Simulation summary

Within DFT-r2SCAN, IrGdGe₂ (space group Immm, orthorhombic) is found to have a density of 10.71 g/cm³, an energy relative to the most stable decomposition products of -33 meV atom⁻¹, an atomization energy per atom of 5.57 eV/atom and a total DOS at the Fermi energy of 0.30 per eV per atom.

Within DFT-r2SCAN, ordered SrIn₀.₅Al₁.₅ (space group Cm, monoclinic) is found to have a density of 3.91 g/cm³, an energy relative to the most stable decomposition products of 9 meV atom⁻¹, an atomization energy per atom of 3.17 eV/atom and a total DOS at the Fermi energy of 0.20 per eV per atom.

Within r²SCAN+rVV10, NaCdCl3 (space group Pnma) is found to have a density of 3.29 g/cm³, an energy relative to the most stable decomposition products of 66 meV atom⁻¹ and an atomization energy per atom of 2.93 eV/atom.

Within r²SCAN+rVV10, Sc₅SbTe₅ (space group C2/m, monoclinic) is found to have a density of 5.50 g/cm³, an energy relative to the most stable decomposition products of 25 meV atom⁻¹, an atomization energy per atom of 4.68 eV/atom and a total DOS at the Fermi energy of 0.41 per eV per atom.

Within DFT-r2SCAN, ZrY₂O₅ (space group Cmcm, orthorhombic) is found to have a density of 4.63 g/cm³, an energy relative to the most stable decomposition products of 49 meV atom⁻¹ and an atomization energy per atom of 7.32 eV/atom.

NiV2Te2O10 (space group P-1) was studied in r²SCAN+U, where its density equals 5.35 g/cm³ and its energy relative to the most stable decomposition products equals -9 meV atom⁻¹.

Within r²SCAN+rVV10, In₄NiMg (space group I4/mcm, tetragonal) is found to have a density of 7.20 g/cm³, an energy relative to the most stable decomposition products of 37 meV atom⁻¹, an atomization energy per atom of 3.00 eV/atom and a total DOS at the Fermi energy of 0.39 per eV per atom.

CoW₂B₂ (space group Immm, orthorhombic) was studied in DFT-r2SCAN, where its density equals 14.65 g/cm³, its energy relative to the most stable decomposition products equals -17 meV atom⁻¹, its atomization energy per atom equals 7.03 eV/atom and its total DOS at the Fermi energy equals 0.47 per eV per atom.

Bi₃Ca₆O (space group Cmc2₁, orthorhombic) was studied in r²SCAN+rVV10, where its density equals 4.45 g/cm³, its energy relative to the most stable decomposition products equals 160 meV atom⁻¹, its atomization energy per atom equals 3.73 eV/atom and its total DOS at the Fermi energy equals 0.31 per eV per atom.

Sc₄YS₆ (space group Cmcm, orthorhombic) was studied in DFT-r2SCAN, where its density equals 3.61 g/cm³, its energy relative to the most stable decomposition products equals 22 meV atom⁻¹, its atomization energy per atom equals 5.66 eV/atom and its total DOS at the Fermi energy equals 0.33 per eV per atom.

Within DFT-r2SCAN, Sc2TaB6 (space group P6/mmm) is found to have a density of 6.49 g/cm³, an energy relative to the most stable decomposition products of -24 meV atom⁻¹, an atomization energy per atom of 6.86 eV/atom and a total DOS at the Fermi energy of 0.17 per eV per atom.

NiCu₂O₃ (space group I4/mmm, tetragonal) was studied in DFT-r2SCAN, where its density equals 6.80 g/cm³, its energy relative to the most stable decomposition products equals 131 meV atom⁻¹, its atomization energy per atom equals 4.27 eV/atom and its total DOS at the Fermi energy equals 0.36 per eV per atom.

Within DFT-r2SCAN, half-Heusler ZrIrAs (space group F-43m) is found to have a density of 10.37 g/cm³, an energy relative to the most stable decomposition products of -44 meV atom⁻¹ and an atomization energy per atom of 6.29 eV/atom.

Within DFT-r2SCAN, V₇P₆O₂₄ (space group P1̄, triclinic) is found to have a density of 3.74 g/cm³, an energy relative to the most stable decomposition products of 23 meV atom⁻¹ and an atomization energy per atom of 5.78 eV/atom.

Within DFT-r2SCAN, LaBN₂ (space group P1̄, triclinic) is found to have a density of 5.78 g/cm³, an energy relative to the most stable decomposition products of -12 meV atom⁻¹ and an atomization energy per atom of 6.49 eV/atom.

Mg4MnB10 (space group P6/mmm) was studied in DFT-r2SCAN, where its density equals 3.12 g/cm³, its energy relative to the most stable decomposition products equals 26 meV atom⁻¹, its atomization energy per atom equals 5.01 eV/atom and its total DOS at the Fermi energy equals 0.25 per eV per atom.